Within r²SCAN+rVV10 shifted to the HSE06 gap, KBr·H2O (space group Pmma, orthorhombic) is found to have a refractive index at 589 nm (along a) of 1.52, a refractive index at 589 nm (along b) of 1.57 and a refractive index at 589 nm (along c) of 1.56.
Within r²SCAN shifted to the HSE06 gap, BaAsF5 (space group P-1, triclinic) is found to have a refractive index at 589 nm (at 15° from a) of 1.56, a refractive index at 589 nm (at 26° from b) of 1.61 and a refractive index at 589 nm (at 24° from c) of 1.64.
As measured, Ta2O5 (phase not stated) has a refractive index of 2.24 (single crystal, at 514.5 nm). Ta2O5 (space group P2/m) was studied in r²SCAN shifted to the HSE06 gap, where its refractive index at 589 nm (at 26° from c) equals 2.10, its refractive index at 589 nm (at 28° from a) equals 2.17 and its refractive index at 589 nm (along b) equals 2.38.
YSi4B18C (space group C2/m, monoclinic) was studied in r²SCAN shifted to the HSE06 gap, where its refractive index at 589 nm (at 37° from c) equals 3.22, its refractive index at 589 nm (along b) equals 3.33 and its refractive index at 589 nm (at 52° from a) equals 3.37.